Calculated properties

solid Zn2(C10H24N3O)2(Me)2 (C10H24N3O has SMILES CN(C)CC([O-])(CN(C)C)CN(C)C), P21/c phase, molecular solid, 2 formula units in each primitive cell by rev-vdW-DF2 -> shortest intermolecular Zn···C distance 4.14 Å